First-principles data

Task: estimate the BEEF-vdW result for kosmochlor (NaCrSi2O6).
Answer: formation energy -2.5 eV atom⁻¹

Task: estimate the r2SCAN+D4 result for monoclinic I5 La1 O16 V1 (#14).
Answer: formation energy -1.1 eV atom⁻¹

Q: What does revPBE+D3 give for monoclinic double perovskite strontium yttrium niobate?
A: The formation energy is -3.1 eV atom⁻¹.

Q: What does RPA give for cubic urania (UO2) (#225) (geometry optimized at the r²SCAN+U level) (remark: from α-U and O₂ molecules)?
A: The formation energy is -3.3 eV atom⁻¹.
In experiments on it, the formation enthalpy is -1085 kJ/mol, or -3.7484 eV/atom (uraninite, 298.15 K, combustion calorimetry).